compound & case & method & remark & ionization energy [eV] \\
\hline
Sc$_2$BiSbSe$_4$Te$_2$ & two-dimensional (2D) nanosheet & r²SCAN & doubtful & 4.68 \\
Al$_2$PBr & two-dimensional (2D) nanosheet & PBEsol & - & 4.81 \\
Ga$_4$Te$_2$SeS & two-dimensional (2D) nanosheet, -2% uniaxial strain along the shortest lattice vector & PBEsol & doubtful & 5.32 \\
ordered W$_{0.5}$Mo$_{0.5}$Se$_2$ & two-dimensional (2D) nanosheet & HSE06@PBE & - & 5.34 \\